HSE06 on r2SCAN+rVV10 geometries predicts that Ba-Ta co-doped Pbcn HfO2 (6.25 cat.% Ba, 12.5 cat.% Ta) (0 GPa, Hf26Ta4Ba2O64 quasirandom supercell, single configuration) (remark: not checked against measurements) has a highest occupied level relative to that of the polar Pca2_1 phase, aligned at the anions of -0.65 eV and a CBM relative to the polar Pca21 phase's CBM, anion-aligned of 0.04 eV.
HSE06 on r2SCAN+rVV10 geometries gives Ca+W co-substituted Hf0.5Zr0.5O2 with the tetragonal P42/nmc structure (cation-site fractions: 3.12% Ca, 3.12% W) (0 GPa, Hf15Zr15CaWO64 quasirandom supercell, single configuration) (remark: not checked against measurements) a highest occupied level relative to that of the polar Pca2_1 phase, aligned at the anions of -0.16 eV and a CBM relative to the polar Pca21 phase's CBM, anion-aligned of 0.25 eV.